Simulation summary

N vacancy near the SiO₂/Si₃N₄ interface, layer: amorphous Si₃N₄, distance from interface 2: 6.2 Å, bonded atoms: 3 Si
functional: HSE06
remark: one site in one model; a nearby site is lower; a lower state of another sort isn't counted; this method missed its lab check; includes rebonding
vertical level above valence band of amorphous Si3N4 (charge +1 to 0): 3.36 eV
relaxation energy after the vertical transition (charge +1 to 0): 1.59 eV
vertical level above valence band of amorphous Si3N4 (charge 0 to +1): 0.28 eV
relaxation energy after the vertical transition (charge 0 to +1): 1.48 eV
mass-weighted displacement ΔQ between the charge states (+1/0): 10.5 amu^½ Å